First-principles data

As₂Hf₅P₂Zr (space group No. 38) | DFT-HSE06 | calculated E_gap 0.0 eV
TiMnSb (space group P4/nmm), (001) surface, 18.1 Å film | r²SCAN+rVV10 | calculated E_gap 0.0 eV